compound; symmetry; case; method; result
triclinic CaGe2O5; -; p-type transport; r2SCAN+SOC; "max. power factor/τ (T = 300 K) 14 ×10¹⁰ W/(m K² s); max. power factor/τ (T = 600 K) 20 ×10¹⁰ W/(m K² s); max. power factor/τ (T = 900 K) 20 ×10¹⁰ W/(m K² s)"
BaCa4Co2N4; P4/ncc; -; r²SCAN; "first-neighbor distance r(Co–N) 1.79 Å; first-neighbor distance r(Ca–N) 2.42 Å; first-neighbor distance r(Ba–N) 2.91 Å"
K2AgBi; Cmcm, No. 63; p-type transport; HSE06+SOC; "thermopower S with 1e+18 carriers/cm³ at 600 K 708 μV/K; thermopower S with 1e+19 carriers/cm³ at 600 K 510 μV/K; thermopower S with 1e+20 carriers/cm³ at 600 K 313 μV/K; thermopower S with 1e+21 carriers/cm³ at 600 K 130 μV/K"
double perovskite Sr2YBiO6; -; -; r²SCAN; static k value 18.2
Mn5Si3-type Y5Si3; -; -; r²SCAN; "axial strain εa (%) at a volume strain of 1% 0.27; per cent change in c-axis length for a unit-cell volume change of 1 per cent 0.46"
CuInSnSe4; I-4, No. 82; -; r2SCAN and r2SCAN+rVV10; maximum polar LO phonon wavenumber 238 cm^-1
barium hexaselenohypodiphosphate; P21/c, No. 14; -; r2SCAN and r2SCAN+rVV10; maximum polar LO phonon wavenumber 478 cm^-1
MgGa2Se2S2; R-3m, No. 166; -; r2SCAN+rVV10; "upper limit of the phonon spectrum 461 cm^-1; average phonon frequency ⟨ω⟩ 201 cm^-1; Debye temp. (from avg. phonon frequency) 387 K; max. phononic bandgap width 58 cm^-1; zero-point vibrational energy (ZPVE) 37.5 meV per atom; constant-volume specific heat (Cv, 298 K) 0.412 J/(g K)"